Calculated properties

DFT-HSE06 gives interstitial O near the interface of monoclinic ZrO2(001) on amorphous SiO2 (3.6 Å into the monoclinic ZrO2 from interface 1, bonded to 1 O + 3 Zr at charge +2, bonded to 3 Zr at charge -2) (remark: one site in one model; a metastable level; the defect moves or rebonds away from this site; its depth differs with its charge; this method missed its lab check) a (+1/0) charge transition level above the VBM of monoclinic ZrO2 of 1.05 eV, a (+1/0) charge transition level below the CBM of monoclinic ZrO2 of 4.16 eV, a Fermi level above the amorphous SiO2 VBM at which charge states +1 and 0 have equal formation energy of 1.61 eV, a trap level (+1/0) below EC of a-SiO2 of 5.86 eV, a (0/-1) charge transition level above the VBM of monoclinic ZrO2 of 2.73 eV and a (0/-1) charge transition level below the CBM of monoclinic ZrO2 of 2.48 eV.